Simulation summary

Task: estimate the r2SCAN+rVV10 with HSE06 band edges result for monolayer GeS stacked on monolayer CdI<sub>2</sub> (remark: this method failed a lab check: barrier for holes).
Answer: barrier height for holes going from the bottom layer to the top layer -1.20 eV